First-principles data

[HSE06 on r²SCAN geometries] interstitial Al in amorphous Ga₂O₃, Fermi energy at midgap (remark: not checked against measurements; a learned potential made the glass): most stable charge state = 3 e
[PBEsol on r²SCAN geometries] interstitial La in amorphous LaAlO₃, Fermi energy at midgap (remark: not checked against measurements; a learned potential made the glass): most stable charge state = 3 e
[HSE06 on r²SCAN geometries] Si [Fd-3m], interstitial W at the 30° Shockley partial, Burgers vector 1/6⟨112⟩, line along ⟨110⟩, glide plane (111), core structure: glide set, with its core atoms paired along the line, one defect per 15.4 Å of line (remark: not checked against measurements): thermodynamically stable defect charge state at the core, midgap Fermi level = 0.00 e, ground-state charge of the defect in bulk material away from the dislocation, EF at the middle of the band gap = 0.00 e, +1/0 charge-state transition energy at the dislocation core, referenced to the bulk valence band edge = 0.42 eV, Fermi level above the bulk VBM at which the defect in the bulk changes between charge states +1 and 0 = 0.37 eV
[PBEsol on r²SCAN geometries] interstitial Li atom in amorphous hydrogenated silicon nitride, a-SiN:H, containing 20 at.% H, Fermi energy at midgap (remark: not checked against measurements; the glass is a bond-switching model): most stable charge state = 1 e
[r2SCAN meta-GGA] interstitial K in amorphous Ga₂O₃, Fermi energy at midgap (remark: not checked against measurements; a learned potential made the glass): most stable charge state = 1 e
[r²SCAN+rVV10 on r²SCAN geometries] an extra Cu atom in amorphous La2Si2O7, Fermi level at mid-gap (remark: not checked against measurements; a learned potential made the glass): most stable charge state = 1 e
[PBEsol on r²SCAN geometries] an extra K atom in amorphous Y2O3, Fermi level at mid-gap (remark: not checked against measurements; a learned potential made the glass): most stable charge state = 1 e
[r2SCAN meta-GGA] single Li impurity atom in fluorosilicate glass (FSG) (SiOF) with 7% F, Fermi energy at midgap (remark: not checked against measurements; the glass is a bond-switching model): most stable charge state = 1 e
[DD-PBE0 on r²SCAN geometries] interstitial K in amorphous Si₃N₄, Fermi energy at midgap (remark: not checked against measurements; a learned potential made the glass; the guest binds to a flaw of the glass in some cells): most stable charge state = 1 e
[DD-PBE0 on r²SCAN geometries] interstitial metal atom, Li, in organosilicate low-k dielectric (SiCOH) with [CH3]/[Si] = 2/3, Fermi energy at midgap (remark: not checked against measurements; the glass is a bond-switching model): most stable charge state = 1 e
[r²SCAN+rVV10 on r²SCAN geometries] an extra K atom in amorphous TiSi2O6, Fermi level at mid-gap (remark: not checked against measurements; a learned potential made the glass): most stable charge state = 1 e
[DD-PBE0 on r²SCAN geometries] interstitial K in amorphous SrTiO₃, Fermi energy at midgap (remark: not checked against measurements; a learned potential made the glass): most stable charge state = 1 e